CCSD(T)//ωB97X-D3(BJ) run on gaseous TeEtCl, name: chloro(ethyl)tellurium (remark: not checked against measurements) finished: vertical ionization energy = 8.28 eV, adiabatic IE = 8.24 eV, vertical EA = 0.37 eV, EA_ad = 1.45 eV, anion VDE = 2.44 eV
ωB97M-V//ωB97X-D3(BJ) run on gaseous SiI(OMe)3, name: iodotrimethoxysilane (remark: not checked against measurements) finished: vertical ionization energy = 9.50 eV, adiabatic IE = 8.91 eV
CCSD(T)//ωB97X-D3(BJ) run on gaseous BBr3(SMe2), name: tribromo(dimethyl sulfide)boron (remark: not checked against measurements) finished: vertical ionization energy = 9.56 eV, adiabatic electron affinity (optimised anion fragmented but still loosely held together) = 1.03 eV, vertical detachment energy (VDE) of the anion as a loosely bound fragment complex = 4.56 eV
r2SCAN-D4//ωB97X-D3(BJ) run on gaseous Si(OMe)2(OiPr), name: isopropoxodimethoxosilicon (remark: not checked against measurements) finished: vertical ionization energy = 7.47 eV, adiabatic IE = 6.03 eV, vertical EA = 0.39 eV, EA_ad = 1.26 eV, anion VDE = 2.11 eV
B2GP-PLYP-D3(BJ)//ωB97X-D3(BJ) run on gaseous SnH3(SH), name: trihydrido(sulfanyl)tin (remark: not checked against measurements) finished: vertical ionization energy = 9.53 eV, adiabatic IE = 9.17 eV, EA_ad = 0.24 eV, anion VDE = 1.62 eV
PBE0-D3(BJ)//ωB97X-D3(BJ) run on gaseous ZnMe2(NCMe), name: (acetonitrile)dimethylzinc (remark: not checked against measurements) finished: vertical ionization energy = 8.30 eV, adiabatic IE = 7.36 eV
CCSD(T)//ωB97X-D3(BJ) run on gaseous SnOI, name: iodooxotin (remark: not checked against measurements) finished: vertical ionization energy = 9.50 eV, adiabatic ionization potential with rearrangement of the cation = 7.47 eV, EA_ad = 3.50 eV
B2GP-PLYP-D3(BJ)//ωB97X-D3(BJ) run on gaseous IrCl3, name: iridium trichloride (remark: not checked against measurements) finished: vertical ionization energy = 9.62 eV, vertical EA = 3.15 eV
B2GP-PLYP-D3(BJ)//ωB97X-D3(BJ) run on gaseous IrCp(cod), name: (1,5-cyclooctadiene)(cyclopentadienyl)iridium (remark: not checked against measurements) finished: vertical ionization energy = 7.17 eV, adiabatic IE = 6.78 eV
ωB97M-V//ωB97X-D3(BJ) run on gaseous Be(OH), name: hydroxoberyllium (remark: not checked against measurements) finished: vertical ionization energy = 8.23 eV, adiabatic IE = 8.07 eV, vertical EA = 0.78 eV, EA_ad = 0.86 eV, anion VDE = 0.95 eV
B2GP-PLYP-D3(BJ)//ωB97X-D3(BJ) run on gaseous Co(CO)(NO)(OH2), name: aqua(carbonyl)(nitrosyl)cobalt (remark: not checked against measurements) finished: vertical ionization energy = 7.31 eV, vertical EA = -0.09 eV, adiabatic electron affinity (optimised anion fragmented but still loosely held together) = 1.29 eV
PBE0-D3(BJ)//ωB97X-D3(BJ) run on gaseous W(CO)3(NH3), name: amminetricarbonyltungsten (remark: not checked against measurements) finished: vertical ionization energy = 7.35 eV, adiabatic IE = 7.26 eV, vertical EA = 0.91 eV, EA_ad = 1.05 eV, anion VDE = 1.20 eV
CCSD(T)//ωB97X-D3(BJ) run on gaseous GeF(NH2), name: amidofluorogermanium (remark: not checked against measurements) finished: vertical ionization energy = 10.49 eV, adiabatic IE = 9.74 eV, EA_ad = 0.10 eV, anion VDE = 0.85 eV
PBE0-D3(BJ)//ωB97X-D3(BJ) run on gaseous CrBr3, name: chromium tribromide (remark: not checked against measurements) finished: vertical ionization energy = 9.80 eV, vertical EA = 3.17 eV, EA_ad = 3.77 eV, anion VDE = 4.22 eV
ωB97M-V//ωB97X-D3(BJ) run on gaseous Ge(dmamp)2, name: bis(1-dimethylamino-2-methyl-2-propoxo)germanium (remark: not checked against measurements) finished: vertical ionization energy = 7.19 eV, adiabatic IE = 6.39 eV
CCSD(T)//ωB97X-D3(BJ) run on gaseous HBr, name: hydrogen bromide finished: vertical ionization energy = 11.56 eV
ωB97M-V//ωB97X-D3(BJ) run on gaseous GaH3(PH3), name: trihydrido(phosphine)gallium (remark: not checked against measurements) finished: vertical ionization energy = 10.26 eV, AIE (cation is a loosely bound fragment complex) = 8.16 eV, AEA (anion rearranges) = 0.06 eV, vertical detachment energy of the rearranged negative ion = 2.27 eV
CCSD(T)//ωB97X-D3(BJ) run on gaseous Zn(OMe), name: methoxozinc (remark: not checked against measurements) finished: vertical ionization energy = 8.41 eV, vertical EA = 1.54 eV, EA_ad = 1.70 eV, anion VDE = 1.93 eV
ωB97M-V//ωB97X-D3(BJ) run on gaseous PhNHMe, name: N-methylaniline finished: vertical ionization energy = 7.58 eV, adiabatic IE = 7.31 eV
PBE0-D3(BJ)//ωB97X-D3(BJ) run on gaseous MoSF3, name: trifluorosulfidomolybdenum (remark: not checked against measurements) finished: vertical ionization energy = 8.99 eV, adiabatic IE = 8.59 eV, vertical EA = 2.04 eV, EA_ad = 2.57 eV, anion VDE = 3.08 eV
PBE0-D3(BJ)//ωB97X-D3(BJ) run on gaseous La(CF3)2, name: bis(trifluoromethyl)lanthanum (remark: not checked against measurements; the neutral has a lower form) finished: vertical ionization energy = 6.12 eV, adiabatic ionization potential with rearrangement of the cation = 4.50 eV, vertical EA = 0.86 eV, AEA (anion rearranges) = 3.07 eV
ωB97M-V//ωB97X-D3(BJ) run on gaseous NbI4, name: niobium tetraiodide (remark: not checked against measurements; unsure, as CCSD(T) disagrees) finished: vertical ionization energy = 7.41 eV, adiabatic IE = 7.41 eV
ωB97M-V//ωB97X-D3(BJ) run on gaseous RhS, name: rhodium monosulfide (remark: not checked against measurements) finished: vertical ionization energy = 8.33 eV, adiabatic IE = 8.28 eV, vertical EA = 1.58 eV, EA_ad = 1.61 eV, anion VDE = 1.63 eV
B2GP-PLYP-D3(BJ)//ωB97X-D3(BJ) run on gaseous TiF4(py), name: tetrafluoro(pyridine)titanium (remark: not checked against measurements) finished: vertical ionization energy = 10.58 eV, AIE (cation is a loosely bound fragment complex) = 9.83 eV, vertical EA = 0.18 eV, adiabatic electron affinity (optimised anion fragmented but still loosely held together) = 1.14 eV, vertical detachment energy (VDE) of the anion as a loosely bound fragment complex = 2.99 eV
r2SCAN-D4//ωB97X-D3(BJ) run on gaseous TiF(NH3), name: amminefluorotitanium (remark: not checked against measurements; a ground state's spin is unsure) finished: vertical ionization energy = 6.11 eV, adiabatic IE = 5.98 eV, vertical EA = 0.44 eV, EA_ad = 0.49 eV
r2SCAN-D4//ωB97X-D3(BJ) run on gaseous GeCl3(NEtMe), name: trichloro(ethylmethylamino)germane (remark: not checked against measurements) finished: vertical ionization energy = 8.70 eV, EA_ad = 1.52 eV, anion VDE = 3.08 eV
ωB97M-V//ωB97X-D3(BJ) run on gaseous WCl5(OH2), name: aquapentachlorotungsten (remark: not checked against measurements; far from the other functionals) finished: vertical ionization energy = 8.69 eV
CCSD(T)//ωB97X-D3(BJ) run on gaseous ZnMe(SiH3), name: methyl(silyl)zinc (remark: not checked against measurements) finished: vertical ionization energy = 9.15 eV, adiabatic IE = 8.64 eV
ωB97M-V//ωB97X-D3(BJ) run on gaseous AlBr3(OMe2), name: tribromo(dimethyl ether)aluminium (remark: not checked against measurements) finished: vertical ionization energy = 10.02 eV, adiabatic IE = 9.34 eV, adiabatic electron affinity (optimised anion fragmented but still loosely held together) = 0.28 eV, vertical detachment energy (VDE) of the anion as a loosely bound fragment complex = 2.73 eV
PBE0-D3(BJ)//ωB97X-D3(BJ) run on gaseous RuOBr2, name: dibromooxoruthenium (remark: not checked against measurements; a ground state's spin is unsure) finished: vertical ionization energy = 9.40 eV, adiabatic IE = 9.34 eV, vertical EA = 2.73 eV, EA_ad = 3.00 eV
ωB97M-V//ωB97X-D3(BJ) run on gaseous PO2, name: phosphorus dioxide (remark: not checked against measurements) finished: vertical ionization energy = 11.66 eV, adiabatic IE = 10.80 eV, vertical EA = 3.09 eV, EA_ad = 3.43 eV, anion VDE = 3.68 eV
PBE0-D3(BJ)//ωB97X-D3(BJ) run on gaseous RhCp(C2Me2)(CO), name: (2-butyne)(carbonyl)(cyclopentadienyl)rhodium (remark: not checked against measurements) finished: vertical ionization energy = 7.18 eV, adiabatic IE = 6.74 eV, AEA (anion rearranges) = 0.19 eV, vertical detachment energy of the rearranged negative ion = 2.33 eV